{"formula": "gaseous AlH3(PH3)⁺", "case": "doublet, cation of: trihydrido(phosphine)aluminium", "xc": "ωB97X-D3(BJ)", "zero-point vibrational energy (ZPVE) [eV]": 1.228, "harmonic frequency of the softest vibrational mode [1/cm]": 84, "highest harmonic vibrational frequency [1/cm]": 2560}
{"formula": "gaseous GeMeCl3", "case": "name: trichloro(methyl)germane", "xc": "ωB97X-D3(BJ)", "zero-point vibrational energy (ZPVE) [eV]": 1.131, "harmonic frequency of the softest vibrational mode [1/cm]": 124, "highest harmonic vibrational frequency [1/cm]": 3187}
{"formula": "gaseous Mo(C2H4)⁻", "case": "quartet, anion of: (ethylene)molybdenum", "xc": "ωB97X-D3(BJ)", "remark": "a ground state's spin is unsure", "zero-point vibrational energy (ZPVE) [eV]": 1.383, "harmonic frequency of the softest vibrational mode [1/cm]": 487, "highest harmonic vibrational frequency [1/cm]": 3132}
{"formula": "gaseous Ru(dmbd)(CO)3", "case": "name: tricarbonyl(2,3-dimethylbutadiene)ruthenium", "xc": "ωB97X-D3(BJ)", "zero-point vibrational energy (ZPVE) [eV]": 4.664}
{"formula": "gaseous Ti(OH)3", "case": "name: trihydroxotitanium", "xc": "ωB97X-D3(BJ)", "zero-point vibrational energy (ZPVE) [eV]": 1.025, "harmonic frequency of the softest vibrational mode [1/cm]": 119, "highest harmonic vibrational frequency [1/cm]": 3997}
{"formula": "gaseous InF3(C2H4)⁺", "case": "doublet, rearranged, cation of: (ethylene)trifluoroindium", "xc": "ωB97X-D3(BJ)", "zero-point vibrational energy (ZPVE) [eV]": 1.617}
{"formula": "gaseous In(OAc)2⁺", "case": "singlet, cation of: bis(acetato)indium", "xc": "ωB97X-D3(BJ)", "zero-point vibrational energy (ZPVE) [eV]": 2.820}
{"formula": "gaseous MoO3⁺", "case": "doublet, cation of: molybdenum trioxide", "xc": "ωB97X-D3(BJ)", "zero-point vibrational energy (ZPVE) [eV]": 0.233}
{"formula": "gaseous Ga(NH3)⁺", "case": "singlet, cation of: amminegallium", "xc": "ωB97X-D3(BJ)", "zero-point vibrational energy (ZPVE) [eV]": 1.024, "harmonic frequency of the softest vibrational mode [1/cm]": 278, "highest harmonic vibrational frequency [1/cm]": 3557}
{"formula": "gaseous AlHEt⁺", "case": "singlet, cation of: ethylhydridoaluminium", "xc": "ωB97X-D3(BJ)", "zero-point vibrational energy (ZPVE) [eV]": 1.944}
{"formula": "gaseous CrO2(NH2)2⁻", "case": "doublet, anion of: diamidodioxochromium", "xc": "ωB97X-D3(BJ)", "zero-point vibrational energy (ZPVE) [eV]": 1.550}
{"formula": "gaseous BH(OtBu)⁻", "case": "singlet, anion of: (tert-butoxo)hydridoboron", "xc": "ωB97X-D3(BJ)", "zero-point vibrational energy (ZPVE) [eV]": 3.679}
{"formula": "gaseous CoCp⁺", "case": "quartet, cation of: (cyclopentadienyl)cobalt", "xc": "ωB97X-D3(BJ)", "zero-point vibrational energy (ZPVE) [eV]": 2.284}
{"formula": "gaseous Ru(CO)2(NH3)⁻", "case": "doublet, anion of: amminedicarbonylruthenium", "xc": "ωB97X-D3(BJ)", "zero-point vibrational energy (ZPVE) [eV]": 1.449}
{"formula": "gaseous InMe(OEt)", "case": "name: ethoxo(methyl)indium", "xc": "ωB97X-D3(BJ)", "zero-point vibrational energy (ZPVE) [eV]": 2.851}
{"formula": "gaseous PS2⁺", "case": "singlet, rearranged, cation of: phosphorus disulfide", "xc": "ωB97X-D3(BJ)", "zero-point vibrational energy (ZPVE) [eV]": 0.105}
{"formula": "gaseous InMe(NHtBu)⁻", "case": "singlet, anion of: (tert-butylamido)(methyl)indium", "xc": "ωB97X-D3(BJ)", "zero-point vibrational energy (ZPVE) [eV]": 4.629}
{"formula": "gaseous WCp(NO)", "case": "name: (cyclopentadienyl)(nitrosyl)tungsten", "xc": "ωB97X-D3(BJ)", "remark": "a ground state's spin is unsure", "zero-point vibrational energy (ZPVE) [eV]": 2.509}
{"formula": "gaseous Os(OH)", "case": "name: hydroxoosmium", "xc": "ωB97X-D3(BJ)", "zero-point vibrational energy (ZPVE) [eV]": 0.328}
{"formula": "gaseous Ir(hfac)(CO)⁻", "case": "doublet, anion of: carbonyl(hexafluoroacetylacetonato)iridium", "xc": "ωB97X-D3(BJ)", "zero-point vibrational energy (ZPVE) [eV]": 2.040}
{"formula": "gaseous Ga(allyl)Me", "case": "name: (allyl)(methyl)gallium", "xc": "ωB97X-D3(BJ)", "zero-point vibrational energy (ZPVE) [eV]": 2.861}
{"formula": "gaseous SnH2Et", "case": "name: ethyldihydridotin", "xc": "ωB97X-D3(BJ)", "zero-point vibrational energy (ZPVE) [eV]": 2.114}
{"formula": "gaseous InMe(AsH3)⁻", "case": "doublet, anion of: (arsine)(methyl)indium", "xc": "ωB97X-D3(BJ)", "remark": "more diffuse functions might bind the anion more", "zero-point vibrational energy (ZPVE) [eV]": 1.531}
{"formula": "gaseous Te(OH)(OMe)⁻", "case": "doublet, anion of: hydroxo(methoxo)tellurium", "xc": "ωB97X-D3(BJ)", "zero-point vibrational energy (ZPVE) [eV]": 1.430, "harmonic frequency of the softest vibrational mode [1/cm]": 36, "highest harmonic vibrational frequency [1/cm]": 3875}